Within B3LYP-D4/C-PCM with no outer waters, [Ce(NO$_{3}$)(H$_{2}$O)$_{8}$]²⁺ in aqueous solution (capped square antiprismatic, doublet, ligand bound by 1 O; ligand, in any protonation state: nitrate) is found to have a Ce–O(ligand) bond length of 2.666 Å, a shortest cerium–water bond length of 2.578 Å and a greatest cerium–oxygen bond length to an aqua ligand of 2.616 Å.